First-principles data

Within r²SCAN, the (001) surface of KBaTaNb4O9 (P4mm) (slab: large) is found to have an adsorption energy of S by r2SCAN of -1.34 eV and an adsorption energy of H less that of S by r2SCAN of 1.09 eV.
Within r²SCAN, the (10-10) surface of IrB2 (P63/mmc) (slab: large) is found to have an adsorption energy of S by r2SCAN of -1.09 eV.
The (0001) surface of trigonal Bi₂Sn₆Cu₅Ni₂ (No. 164) (slab: large) was studied in r²SCAN, where its adsorption energy of S by r2SCAN equals -0.22 eV.